TlIn<sub>3</sub>S<sub>5</sub> (C2/m); r²SCAN+rVV10; bulk modulus 44 GPa
BeAu<sub>2</sub>SiTe<sub>4</sub> (I-4); r2SCAN meta-GGA; r2SCAN λ<sub>ep</sub> at a hole doping of 0.1 h⁺/atom 0.64; ω<sub>log</sub> (r2SCAN, 0.1 holes/atom) 6.6 meV; r2SCAN-based critical temperature for superconductivity in anisotropic theory under p-type doping of 0.1 holes per atom 1.9 K; superconducting critical temperature T<sub>c</sub> at a hole concentration of 0.1 per atom in r2SCAN 1.7 K
Th2S3-type dititanium trioxide (Pnma); r2SCAN meta-GGA; ΔH<sub>f</sub> -3.18 eV/atom; vs experimental value: Ti2O3 (R-3c): formation enthalpy -1520 kJ/mol (298 K)
Ca<sub>2</sub>Cu<sub>12</sub>Zn<sub>5</sub> (R-3m); r2SCAN meta-GGA; computed energy band gap 0.00 eV